Al6 Cu2 Ir1 [P2/m, No. 10] by r²SCAN => mean distance d_avg of the 10 nearest atoms from the Ir site 2.575 angstrom